Simulation summary

[r2SCAN + defect scattering theory] orthorhombic ZrSi2 in Cmcm, no. 63, hydrogen in an interstitial position (remark: not checked against measurements): Tr(Δρ_0)/(3c) (c → 0) = 4.31 μΩ cm per at.%, a-axis residual resistivity per atomic percent in the dilute limit = 2.47 μΩ cm per at.%, b-axis residual resistivity per atomic percent in the dilute limit = 8.03 μΩ cm per at.%, Δρ_0,c per at.% in the dilute limit = 2.43 μΩ cm per at.%
[PBE0-D3(BJ)//ωB97X-D3(BJ)] dissociative attachment of a free electron to AlH(SiH3) (gas phase, products Al(SiH3)⁻ and H) (remark: not checked against measurements): 0 K thermochemical threshold energy = 1.38 eV
[r2SCAN+rVV10] C2H6 on clean α-Al2O3(0001), 0.73 intact molecules per nm²: deformation energy of the surface = 0.11 eV, ΔE_def of the adsorbate = 0.05 eV, interaction energy between the deformed adsorbate and the deformed surface = -0.68 eV, non-local dispersion part of the adsorption energy = -0.18 eV
[r2SCAN + T-matrix and Boltzmann transport] InP, platinum substitutional on indium, defects of charge -1 at 1 × 10²⁰ cm⁻³, no scattering by free electrons or holes (remark: this method missed its lab check on dopants that give free carriers; rough, as its electronic state depends on the k-points): average phonon-defect scattering rate at 0.5 THz due to the mass difference only = 0.028 ns⁻¹, average phonon-defect scattering rate at 1 THz due to the mass difference only = 0.86 ns⁻¹, average phonon-defect scattering rate at 1.5 THz due to the mass difference only = 23 ns⁻¹, average phonon-defect scattering rate at 2 THz due to the mass difference only = 23 ns⁻¹, average phonon-defect scattering rate at 3 THz due to the mass difference only = 13 ns⁻¹
[rev-vdW-DF2] CH3CHOH adsorbed on (0001)-oriented Ru precovered with ethylbenzene at 1.3 × 10¹⁴ molecules/cm², 1.59 nm² cell, PhEt: ethylbenzene: net QTAIM charge on the adsorbate = -0.29 e, change in surface work function after adsorption = -0.13 eV, ω_max of the adsorbate (harmonic) = 3382 cm-1
[rev-vdW-DF2//r2SCAN+rVV10] NH3(ads) on surface-fluorinated wurtzite-structure ZnO(10-10) with 11.9 F per 100 Å², 0.75 intact molecules per nm² (remark: not checked against measurements; the surface is metastable, as it has a lower form; a bond of the surface opens): electronic adsorption energy ΔE_ads, exothermic negative = -1.30 eV
[vdW-DF2] PhSH adsorbed on bare β-Mo2N(001), 0.69 intact molecules per nm² (remark: the same calculation in r2SCAN+rVV10 missed its lab check; the surface is metastable, as it has a lower form; at best metastable, as a reacted form is lower in r2SCAN+rVV10): electronic adsorption energy ΔE_ads, exothermic negative = -1.27 eV
[transition-state theory on rev-vdW-DF2//r2SCAN+rVV10] bare (111) face of copper, dichlorobis(cyclopentadienyl)hafnium adsorbed on a full inhibitor layer of acetylacetone (enol) (bound by Hacac → C5H7O2* + ½ H2; 2.7 per nm²), A = 1.48 nm² per cell (remark: not checked against measurements; the inhibitors move aside, over an unknown barrier; with estimated vibrations): Arrhenius activation energy for molecular desorption (250 °C) = 0.55 eV, log10 of the first-order rate constant for molecular desorption in s⁻¹ at 150 °C = 11.0, log10 of the first-order rate constant for molecular desorption in s⁻¹ at 250 °C = 12.3
[r2SCAN+rVV10] bare (111) face of platinum, reaction [C2H4O]H* + MoCl5 → [C2H4O]MoCl4* + HCl at a full inhibitor layer of ethanol (bound by EtOH → C2H5O* + ½ H2; 4.2 per nm²), A = 1.67 nm² per cell (remark: the reference layer relaxed to a lower form): Bader partial charge on the reacting O atom in the transition-state structure = -1.11 e, Bader partial charge on the reacting H atom in the transition-state structure = 0.48 e, Bader partial charge on the reacting Mo atom in the transition-state structure = 1.96 e, Bader partial charge on the reacting Cl atom in the transition-state structure = -0.47 e
[PBE0-D3(BJ)//ωB97X-D3(BJ)] the gas-phase dissociative electron attachment e⁻ + InMe(Me-amd) → InMe + Me-amd⁻, Me-amd: N,N'-dimethylacetamidinato (remark: not checked against measurements): 0 K thermochemical threshold energy = 0.34 eV
[scalar-relativistic ωB97M-V] isolated neutral Ba–Au diatomic system, lowest-energy state found, zero impact parameter, as a function of c.m. collision energy (remark: not checked against measurements): turning-point distance for a collision energy of 1 eV = 2.133 angstrom, turning-point distance for a collision energy of 3 eV = 2.017 angstrom, turning-point distance for a collision energy of 10 eV = 1.803 angstrom, turning-point distance for a collision energy of 30 eV = 1.559 angstrom, turning-point distance for a collision energy of 100 eV = 1.280 angstrom, turning-point distance for a collision energy of 300 eV = 1.036 angstrom
[CCSD(T)//ωB97X-D3(BJ)] dissociative electron attachment to gas-phase InH(OH) yielding H⁻ and In(OH) (remark: not checked against measurements): 0 K thermochemical threshold energy = 0.09 eV
[B3LYP-D4/C-PCM] aqueous cleavage of the Si-O bond of Si(CH=CH2)(OH)2-OSiH3 (a cluster model of a low-k film or a silane's monolayer) by OH⁻, 3 additional explicit water molecules, 1 M etchant, associative mechanism (remark: this method missed its lab check): ΔG at 25 °C from the lower to the upper of the two points defining the ωB97M-V barrier = 68.4 kJ mol⁻¹
[scalar-relativistic r2SCAN] isolated neutral Ni–Re diatomic system, lowest electronic state found, unrestricted calculation: expectation value of S² at a separation of 0.8 Å = 3.80, expectation value of S² at a separation of 0.9 Å = 3.83, expectation value of S² at a separation of 1 Å = 3.88, expectation value of S² at a separation of 1.1 Å = 3.90, expectation value of S² at a separation of 1.2 Å = 3.88, expectation value of S² at a separation of 1.3 Å = 3.84
[ωB97M-V//r2SCAN+rVV10] Cl-covered Si0.5Ge0.5(001)-2×1, strained to the lattice of Si (−2.0%), reaction GeH4(g) + Cl* → H* + GeH3Cl(g) (exchange with a surface group; the two bonds swap partners) at a surface Si atom, 2.36 nm² cell (remark: not checked against measurements; one random arrangement of the alloy): reactant adsorption energy (negative if bound) = -0.14 eV, energy of reaction between isolated reactants and isolated products = 0.23 eV, reaction energy to the adsorbed product state, referenced to the separated reactants, before desorption = 0.02 eV, desorption energy of the gaseous product = 0.21 eV
[ωB97M-V//ωB97X-D3(BJ)] unimolecular decomposition of the free AlBr2I cation to I + AlBr2⁺ (remark: not checked against measurements): energy of dissociation at 0 K = 1.05 eV
[r2SCAN-D4//ωB97X-D3(BJ)] gaseous Ir(NH2NH)F5 (remark: spin-contaminated; strong spin-orbit coupling is left out): energy of the quartet relative to the doublet = 57.3 kJ/mol
[transition-state theory on PBE0-D3(BJ)] gas-phase reaction Ti(NHMe)(OMe)3 → TiH(OMe)3 + HN=CH2 (remark: not checked against measurements; the saddle lies below the separated products): log10 k∞ (s⁻¹) at 200 °C = -10.2, log10 k∞ (s⁻¹) at 300 °C = -6.2, log10 k∞ (s⁻¹) at 400 °C = -3.4
[hybrid DFT (HSE06)] YAG (Al5Y3O12) in Ia-3d, no. 230, tungsten in an interstitial position: minimum W–O interatomic distance in charge state +6 = 1.79 angstrom, minimum W–O interatomic distance in charge state +5 = 1.84 angstrom, minimum W–O interatomic distance in charge state +4 = 1.89 angstrom, minimum W–O interatomic distance in charge state +3 = 2.00 angstrom, minimum W–O interatomic distance in charge state +2 = 1.99 angstrom, minimum W–O interatomic distance in charge state 0 = 2.15 angstrom
[BEEF-vdW on rev-vdW-DF2 geometries] pristine (100) face of TiN, ordered monolayer of the amine C12H27N (R-NH2 → RNH2*, R = dodecyl), 3.2 molecules/nm², 2 per cell (remark: this kind of calculation missed its lab check; such changes were mostly too negative): work function shift ΔΦ on coating = -1.32 eV
[HSE06 on r2SCAN+rVV10 geometries] Hf0.5Zr0.5O2:Ge (6.25 cat%) in the monoclinic P21/c phase, epitaxially strained to the (001) plane of the polar phase at 0% biaxial strain, in its own lowest-energy orientation, single Hf15Zr15Ge2O64 SQS (remark: not checked against measurements): ΔE relative to the polar Pca2_1 film = -34.4 meV per formula unit
[DFT (LDA)] polar o-HfO2 co-doped on the cation sublattice with Gd (6.25%) and Ta (6.25%), 0 GPa, one Hf28Gd2Ta2O64 quasirandom supercell, spatially uniform +P to −P switching, tetragonal pathway (remark: the same calculation in r2SCAN+rVV10 missed its lab check; real films switch at far lower fields): forward intrinsic coercive field (maximum-slope estimate from the switching path) = 15.5 MV/cm, intrinsic coercive field from max. dE/dP along the path, backward switching = 16.2 MV/cm
[optB88-vdW//rev-vdW-DF2] CuCl(ads) on θ-CuAl2(001) (Al-term., 6.8 CH3/nm² preadsorbed), in-plane cell area 1.46 nm² (remark: the same calculation in rev-vdW-DF2 missed its lab check on clean surfaces; the surface itself rearranges; the layer rearranges into a higher form than its reference, and a lower one may exist; an adsorbed state may be short-lived): adsorbate binding energy (negative = attractive) = -2.87 eV, weakening of adsorption relative to the clean surface (positive if weaker) = 0.46 eV
[DFT (LDA)] yttrium and tantalum co-doped HfO2, monoclinic P21/c polymorph, 6.25% and 6.25% of cation sites respectively, zero external stress, random alloy modelled by one Hf28Y2Ta2O64 SQS (remark: not checked against measurements): ΔE relative to the polar Pca2_1 phase = -42.3 meV per formula unit